r2SCAN run on Zn5MgO6 (R3), neutral V_Zn (site 2 of 3), 24-atom cell finished: net spin moment of the cell = 1.988 μB, largest spin moment on one atom = 0.327 μB
PBEsol+D3(BJ) run on ordered In0.5Ga0.5N (P3m1), neutral V_Ga (site 2 of 2), 32-atom cell (remark: doubtful: the moment doesn't fit the electron count, so bands are partly filled on this k-mesh) finished: net spin moment of the cell = 2.829 μB, largest spin moment on one atom = 0.244 μB